| compound | space group | method | result |
|---|---|---|---|
| orthorhombic LaNi₂In | Pmma | DFT-r2SCAN | distance between nearest nickel atoms 2.55 Å; shortest Ni–In bond length 2.63 Å; shortest La–Ni bond length 2.70 Å |
| Fr2S2O6 | P63mc | DFT-r2SCAN | shortest S–O bond length 1.46 Å; shortest Fr–O bond length 3.25 Å |
| tetragonal Sr₄Ti₃VO₁₂ | I4/mmm | r2SCAN+U | shortest V–O bond length 1.92 Å; shortest Ti–O bond length 1.94 Å; shortest Sr–O bond length 2.75 Å |
| monoclinic AgBrCl | Cm | r2SCAN+rVV10 | shortest Ag–Cl bond length 2.48 Å; shortest Ag–Br bond length 2.59 Å |
| monoclinic La₄AlTe₃ | P2/c | r2SCAN+rVV10 | shortest La–Al bond length 3.11 Å; shortest La–Te bond length 3.22 Å |
| monoclinic Na₂V(CO₃)(SO₄) | P2₁/m | r2SCAN+U | shortest C–O bond length 1.25 Å; shortest S–O bond length 1.48 Å; shortest V–O bond length 2.09 Å; shortest Na–O bond length 2.23 Å |
| triclinic CaCuP₂O₇ | P-1 | r2SCAN+U | shortest P–O bond length 1.50 Å; shortest Cu–O bond length 1.96 Å; shortest Ca–O bond length 2.25 Å |
| tetragonal ScPt₆Al | P4/mmm | DFT-r2SCAN | shortest Pt–Al bond length 2.74 Å; distance between nearest platinum atoms 2.74 Å; shortest Sc–Pt bond length 2.79 Å |
| Zr2Sb | P-62m | DFT-r2SCAN | shortest Zr–Sb bond length 2.82 Å |
| RbGaSi3O8 | P-1 | DFT-r2SCAN | shortest Si–O bond length 1.59 Å; shortest Ga–O bond length 1.81 Å; shortest Rb–O bond length 2.92 Å |
| monoclinic Ba₇SrPt₃ | Cm | r2SCAN+rVV10 | shortest Sr–Pt bond length 3.04 Å; shortest Ba–Pt bond length 3.07 Å |
| monoclinic V₂Pd₈Ag | C2/m | DFT-r2SCAN | shortest V–Pd bond length 2.65 Å; shortest Pd–Ag bond length 2.75 Å |